DFT results

Calculations on Sb4SeS2Te3 (space group Cm) with PBEsol yield a crystallographic density D<sub>x</sub> of 5.999 g/cm³, an average nearest-neighbor distance ⟨d<sub>NN</sub>⟩ of 2.824 Å, an a-axis lattice constant of 19.39 Å, a lattice constant b of 4.101 Å, a c of 7.101 Å and an interaxial angle β in the conventional cell of 96.65 degrees.

With PBEsol, we obtain for WCrO6 (space group P4cc) a crystallographic density D<sub>x</sub> of 5.566 g/cm³, an average nearest-neighbor distance ⟨d<sub>NN</sub>⟩ of 1.730 Å, an a-axis lattice constant of 4.968 Å, a c of 8.021 Å and a mean Cr–neighbor distance (5 nearest neighbors) of 1.746 Å.

With PBE, we obtain for the (110) surface plane of CuAu-type MgIn (18.3 Å thick) a vacuum work function of 3.90 eV.

With optB88-vdW, we obtain for the Sb<sub>Mg</sub> defect in Hf1 In2 Mg1 O6 (space group P-3m1) (site fraction 1/4) (remark: doubtful: it includes the strain energy of another functional's geometry) a substitution energy of 3.58 eV.